Simulation summary

| compound | space group | system | experiment | functional | remark | average electron effective mass [m₀] |
|---|---|---|---|---|---|---|
| MoWSe2Te2 | P-6m2 | (0001) in-plane biaxial strain of +1.5% | - | revPBE | doubtful: the gap is so narrow that the bands may be inverted | 0.63 |
| SnCs2F6 | Fm-3m | - | - | PBEsol | - | 0.70 |
| α-quartz SiO2 | P3221 | at 10 GPa | SiO2 (amorphous): electron mass = 0.5 m_e (film, tunnelling effective mass, thermally grown thin oxide, Fowler-Nordheim tunnelling) | PBE+D3(BJ) | - | 0.47 |
| ordered Ge0.9Si0.1 | R3m | - | - | r2SCAN | doubtful | 0.05 |
| MgKBO3 | P63/mmc | - | - | PBEsol | - | 0.45 |
| GeC2O6 | C222 | - | - | PBE | - | 0.72 |
| SnHfO4 | Pmc21 | with the lattice vectors of HfTiO4 | - | PBEsol | - | 0.59 |
| zinc-blende Si0.5Ge0.5 | - | +2% [111] uniaxial strain, lateral dimensions fixed | - | optB86b-vdW | doubtful: the k-points may have missed a band edge, or a crossing of bands | 0.29 |
| K5NaSe3 | P-62m | on the lattice of Rb5NaSe3 | - | r2SCAN | - | 0.31 |
| TaNbO5 | Pm | -2% uniaxial strain along [001] | - | LDA | doubtful | 0.68 |
| CSi2O6 | C222 | - | - | PW91 | - | 0.92 |
| Al2YLuO6 | P-3m1 | - | - | PBE | - | 0.38 |
| Na2GeO3 | Cmc21 | (001) in-plane biaxial strain of -1.5% | - | WC | - | 0.43 |
| Cd2MgS3 | P3m1 | +3.6% biaxial strain in the (0001) plane | - | PBEsol | - | 0.15 |
| ordered MoS0.25Se1.75 | P3m1 | +1% biaxial strain in (0001), no Poisson relaxation | - | GFN1-xTB (tight binding) | doubtful: it relaxed to a cell whose proportions differ from the given one's by over 8% | 0.88 |
| TiZnBr6 | R-3 | - | - | LDA | doubtful | 1.37 |
| Sc2InAl2N5 | Immm | +3% uniaxial strain along [100] | - | r2SCAN | - | 0.70 |
| ordered Sn0.5Ge0.5Se | Pmn21 | (010) in-plane biaxial strain of +0.8% | - | rev-vdW-DF2 | - | 0.29 |
| ordered Cd0.75Zn0.25Se | Cm | (010) in-plane biaxial strain of -1% | - | PBEsol | - | 0.06 |
| TaLaN2O | Fmmm | +1% strain applied along the [010] axis | - | PBEsol | - | 0.34 |
| CdZnSn2O6 | R3 | - | - | PBE+D3(BJ) | - | 0.17 |
| InYSi2O7 | C2 | -2% strain applied along the [001] axis | - | PBE | - | 0.47 |
| AlGa3O6 | R3 | +1.6% biaxial strain in the (10-10) plane, other dimensions held | - | PBE+D3 | - | 0.26 |
| TiHfSn2O6 | Amm2 | with the lattice vectors of Pb2HfTiO6 | - | mBJ | doubtful | 1.35 |
| wurtzite AlN | P63mc | -2.4% biaxial strain in (10-10), no Poisson relaxation | - | PBE | - | 0.31 |
| ordered GaP0.25As0.75 | Pmm2 | - | GaP0.25As0.75 (alloy, F-43m): electron mass = 0.15 m_e (5.7e+18 carriers per cm³, 300 K, n-type, reflectivity and Faraday rotation) | PBEsol | - | 0.05 |
| BiNaS2 | R-3m | (0001) in-plane biaxial strain of +0.8% | - | PBE | - | 0.25 |
| cubic WO3 | - | - | WO3 (P21/c): electron mass = 0.9 m_e (298 K, approximate value) | r2SCAN | doubtful | 0.26 |
| TiSiO4 | C2 | - | - | PBE | - | 2.25 |
| BN | Fmm2 | +2.4% [100] uniaxial strain, lateral dimensions fixed | - | LDA (VWN) | - | 0.48 |
| Ga4Cl7 | R-3m | - | - | rev-vdW-DF2 | - | 0.74 |
| Tl3AsSe3 | R3m | - | - | PBE | - | 0.33 |